1. HgZnS₂ (R3m), (112̄0) face, 4.0 Å thick layer: DFT (PBEsol) ionization energy 5.88 eV
2. HfZrAu₂Ge₄ (P4mm), neutral Au on the Hf site, cell size N_atoms = 32: DFT (PBEsol) density of states within about 0.4 eV of the Fermi level 0.404 states/eV per atom
3. CrP (chromium phosphide) (P6̄m2), S incorporated on the P sublattice, 25% S doping: vdW-DF-cx density of states within about 0.4 eV of the Fermi level 0.592 states/eV per atom
4. Ta₂Si (ditantalum silicide) (I4/mcm), Ru incorporated on the Ta sublattice, 1 in every 16 substituted: DFT (r2SCAN) substitution energy 0.45 eV
5. ZrTiSe₄ (P2/m), W incorporated on the Ti sublattice, 1 in every 4 substituted: optB86b-vdW density of states within about 0.4 eV of the Fermi level 0.421 states/eV per atom
6. Na₃PS₄ (sodium thiophosphate) (Pmn2₁): N12 formation energy -0.79 eV/atom
7. PdAgZn₂ (P4/mmm), (110) face, 6.0 Å thick layer: DFT (r2SCAN) (remark: doubtful: it includes the strain energy of another functional's geometry) surface energy 1.21 J/m2
8. PbSnS₂ (R3̄m), neutral Sn vacancy, 32-atom supercell, referenced to the pure elements: DFT (r2SCAN) formation energy 0.56 eV
9. Ta₇Nb₇V₇C₁₂P₂ (P1), intermediate defect pair: hybrid DFT (HSE06) density of states within about 0.4 eV of the Fermi level 0.389 states/eV per atom
10. Hf₄ZrSe₁₀ (C2/m), freestanding sheet, 1-layer-thick film: r²SCAN+D3(BJ) ionization energy 5.91 eV
11. RhSn₂ (I4/mcm), Cd incorporated on the Sn sublattice, 1 in every 16 substituted: DFT (PBEsol) (remark: doubtful) substitution energy 0.45 eV
12. ScPt₂Zn (P6₃/mmc), neutral interstitial Sc, cell size N_atoms = 32: HSEsol density of states within about 0.4 eV of the Fermi level 0.312 states/eV per atom